{"formula": "Al3Ni2", "sg": "P-3m1", "case": "Ti substitutional on Al (Ti_Al), the lowest of the inequivalent sites", "xc": "RPBE on r2SCAN geometries", "remark": "not checked against measurements", "defect formation energy of dissolved Ti, chemical potentials fixed by bulk Ti and bulk Al [eV]": 0.66}
{"formula": "NbB2", "sg": "P6/mmm, hexagonal", "case": "zinc incorporated on the boron sublattice", "xc": "optB86b-vdW on r2SCAN geometries", "remark": "not checked against measurements", "defect formation energy of dissolved Zn, chemical potentials fixed by bulk Zn and bulk B [eV]": 2.72}